ScSr2TaO6 (Pmm2) by DFT (PBE) (remark: doubtful) => harmonic mean of the directional hole effective masses 1.504 m₀
Mg₂SnTiO₆ (P4/mmm) by HSE06 hybrid DFT => calculated direct band gap 3.643 eV
ordered CdSe₀.₅Te₀.₅ (P3m1) by PBE+D3(BJ) => shear modulus (VRH average) 12.66 GPa, Young's modulus (Voigt–Reuss–Hill average) 34.71 GPa, relative energy vs. the R3m polymorph 3.42 meV atom⁻¹
MgZn3O4 (P3m1), -3% biaxial strain in the (0001) plane by PET-MAD-S 1.6 (machine-learned potential) => mean atomic volume 11.4 Å³ per atom
TaPt₃S₂Se₆ (Pm), +2% biaxial strain parallel to (010) by DFT-LDA => electronic DOS in a window of about ±0.4 eV centered on the Fermi energy 0.256 states/eV per atom
LiSr2CBr (P4/mmm) by DFT (PBEsol) => electronic DOS in a window of about ±0.2 eV centered on the Fermi energy 0.230 states/eV per atom
ordered Ta₀.₅Nb₀.₅P (Imm2), -1% [010] uniaxial strain by MACE-MPA-0 (machine-learned potential) => mean atomic volume 15.4 Å³ per atom
W₂MoN₃ (Amm2), +2% (001) biaxial strain, out-of-plane dimension fixed by r2SCAN meta-GGA => mean nearest-neighbour (NN) spacing 2.205 Å, d_min(Mo–first shell) 2.235 Å, longest Mo bond length in the first coordination shell 2.251 Å
ordered CuMnAs₀.₅Sb₀.₅ (P4mm) by DFT (PBEsol) (remark: not the ground state) => electronic DOS in a window of about ±0.2 eV centered on the Fermi energy 0.622 states/eV per atom, spin polarisation of the electronic states near the Fermi level -39.26 %, largest local magnetic moment (spin contribution) 3.528 Bohr magnetons
ordered Si₁.₅Ge₁.₅N₄ (Cc) by SevenNet-l3i5 (machine-learned potential) => mean atomic volume 11.6 Å³ per atom
ordered Ba₀.₅Sr₀.₅Hf₀.₅Zr₀.₅O₃ (Pmmm) by PBE0@PBE => calculated direct band gap 6.045 eV
CoPd₂Ni (P4/mmm), +3% (110) biaxial strain, out-of-plane dimension fixed by MACE-MPA-0 (machine-learned potential) => energy relative to the unstrained structure 27.11 meV atom⁻¹, direction-averaged in-plane stress σ_ip (positive for tension) 9.885 GPa
ordered NiGe₀.₅Si₀.₅ (P2₁), -2.4% biaxial strain parallel to (001) by DFT (PBEsol) => calculated band gap 0.00 eV
hcp Ti, at 4 GPa by DFT (PBEsol) => cell length a 2.866 Å, c-axis length 4.531 Å, ρ 4.934 g/cm^3, mean nearest-neighbour (NN) spacing 2.805 Å, d_min(Ti–first shell) 2.805 Å, longest Ti bond length in the first coordination shell 2.866 Å; vs expt.: Ti (hex, P63/mmc) at ambient pressure: density = 4.51 g/cm³; Ti (α, hcp, P63/mmc) at ambient pressure: a = 2.95, c = 4.683 Å
CoPt₂Si₆ (Immm), at 2.5 GPa by DFT (PBEsol) => mean atomic volume 14.5 Å³ per atom
Ga₅AlN₆ (Cm) by PET-OMat-S (machine-learned potential) => lowest optical phonon frequency at Γ (imaginary shown as negative) 144.7 1/cm